Simulation summary

According to r²SCAN, Ag<sub>6</sub>O<sub>6</sub>Sb (P-31c, no. 163) has a net spin moment (with spin-orbit coupling) of 0.98 μB per formula unit.